DFT results

formula & case & method & remark & result \\
\hline
bare Ti(0001) surface & ordered monolayer of the thiol C12H26S (R-SH → RS* + ½ H2, R = dodecyl), coverage 3.85 molecules nm⁻², 2 per surface cell & optB88-vdW on rev-vdW-DF2 geometries & this kind of calculation missed its lab check; r2SCAN+rVV10's magnetism here may be an artefact; such changes were mostly too negative; noisy by about 0.05 eV; without spin, though the layer may be magnetic & change in work function on coating -1.72 eV \\
bare Al(111) surface & ordered monolayer of the thiol C12H10S (R-SH → RS* + ½ H2, R = biphenyl-4-yl), coverage 4.15 molecules nm⁻², 2 per surface cell & optB88-vdW on rev-vdW-DF2 geometries & this kind of calculation missed its lab check; such changes were mostly too negative; noisy by about 0.05 eV; a thicker slab binds a little more weakly & change in work function on coating -0.64 eV \\
bare Pt(111) surface & ordered monolayer of the phosphonic acid C6H7O3P (R-PO(OH)2 → RPO3H* + ½ H2, R = phenyl), coverage 4.28 molecules nm⁻², 2 per surface cell & optB88-vdW on rev-vdW-DF2 geometries & this kind of calculation missed its lab check; such changes were mostly too negative; noisy by about 0.05 eV & change in work function on coating -2.14 eV \\
bare Au(111) surface & ordered monolayer of the alkyne C8H6 (R-C≡CH → RCC* + ½ H2, R = phenyl), coverage 4.58 molecules nm⁻², 2 per surface cell & BEEF-vdW on rev-vdW-DF2 geometries & this kind of calculation missed its lab check; such changes were mostly too negative; without the herringbone reconstruction & change in work function on coating -1.85 eV \\
clean anatase TiO2(101) surface & ordered monolayer of the carboxylic acid C12H24O3 (R-COOH → RCOO* + H*, R = 11-hydroxyundecyl, H* on a surface anion), coverage 2.58 molecules nm⁻², 1 per surface cell & optB88-vdW on rev-vdW-DF2 geometries & this kind of calculation missed its lab check; such changes were mostly too negative & change in work function on coating (the step in the vacuum level, with no band bending) -1.26 eV \\
bare wurtzite ZnO(10-10) & ordered monolayer of the phosphonic acid C11H26NO3P (R-PO(OH)2 → RPO3H* + H*, R = 11-aminoundecyl, H* on a surface anion), coverage 2.39 molecules nm⁻², 2 per surface cell & optB88-vdW on rev-vdW-DF2 geometries & this kind of calculation missed its lab check; such changes were mostly too negative; protons moved, so the layer isn't quite the equation's product & change in work function on coating (the step in the vacuum level, with no band bending) -0.09 eV \\
bare Ni(111) surface & ordered monolayer of the phosphonic acid C12H27O3P (R-PO(OH)2 → RPO3* + H2, R = dodecyl), coverage 4.81 molecules nm⁻², 1 per surface cell & BEEF-vdW on rev-vdW-DF2 geometries & this kind of calculation missed its lab check; such changes were mostly too negative & change in work function on coating -0.98 eV \\
bare rutile SnO2(110) & ordered monolayer of C6H6O (R-OH → RO* + H*, R = phenyl, H* on a surface anion), coverage 3.11 molecules nm⁻², 2 per surface cell & BEEF-vdW on rev-vdW-DF2 geometries & this kind of calculation missed its lab check; sensitive to the slab's thickness; such changes were mostly too negative & change in work function on coating (the step in the vacuum level, with no band bending) -1.18 eV \\
diamond(111), with one H on each top C atom & ordered monolayer of the alkene C8H8 (C-H* + R-CH=CH2 → C-CH2CH2R*, R = phenyl), 5.21 molecules per nm², 2 per cell & r2SCAN+rVV10 on rev-vdW-DF2 geometries & this kind of calculation missed its lab check; such changes were mostly too negative & change in work function on coating (the step in the vacuum level, with no band bending) -0.26 eV \\
bare (110)-oriented RuAl surface & ordered monolayer of the sulfonic acid C10H5F17O3S (R-SO3H → RSO3* + ½ H2, R = 1H,1H,2H,2H-perfluorodecyl), coverage 2.66 molecules nm⁻², 1 per surface cell & rev-vdW-DF2 & this kind of calculation missed its lab check; r2SCAN+rVV10's magnetism here may be an artefact; such changes were mostly too negative & change in work function on coating -0.39 eV \\
bare Co(0001) surface & ordered monolayer of the phosphonic acid C18H39O3P (R-PO(OH)2 → RPO3* + H2, R = octadecyl), coverage 4.76 molecules nm⁻², 1 per surface cell & optB88-vdW on rev-vdW-DF2 geometries & this kind of calculation missed its lab check; such changes were mostly too negative; noisy by about 0.05 eV & change in work function on coating -1.76 eV \\
bare Rh(111) surface & ordered monolayer of C6H6O (R-OH → RO* + ½ H2, R = phenyl), coverage 3.22 molecules nm⁻², 1 per surface cell & BEEF-vdW on rev-vdW-DF2 geometries & this kind of calculation missed its lab check; such changes were mostly too negative & change in work function on coating -1.03 eV \\
bare Ru(0001) surface & ordered monolayer of the alkyne C12H5F17 (R-C≡CH → RCC* + ½ H2, R = 1H,1H,2H,2H-perfluorodecyl), coverage 2.65 molecules nm⁻², 1 per surface cell & optB88-vdW on rev-vdW-DF2 geometries & this kind of calculation missed its lab check; such changes were mostly too negative; noisy by about 0.05 eV & change in work function on coating 0.45 eV \\
bare CoSi2(111), ending in a Si-Co-Si trilayer & ordered monolayer of the amine C4H11N (R-NH2 → RNH2*, R = butyl), coverage 4.1 molecules nm⁻², 2 per surface cell & optB88-vdW on rev-vdW-DF2 geometries & this kind of calculation missed its lab check; such changes were mostly too negative; noisy by about 0.05 eV; not every molecule is bonded to the surface & change in work function on coating -2.36 eV \\
bare Ta(110) & ordered monolayer of the thiol C11H22S (R-SH → RS* + ½ H2, R = undec-10-enyl), 4.35 molecules per nm², 1 per cell & optB88-vdW on rev-vdW-DF2 geometries & this kind of calculation missed its lab check; such changes were mostly too negative; noisy by about 0.05 eV & change in work function on coating -2.04 eV \\
bare Nb(110) surface & ordered monolayer of the thiol C8H18S (R-SH → RS* + ½ H2, R = octyl), coverage 4.34 molecules nm⁻², 1 per surface cell & rev-vdW-DF2 & this kind of calculation missed its lab check; such changes were mostly too negative & change in work function on coating -2.13 eV \\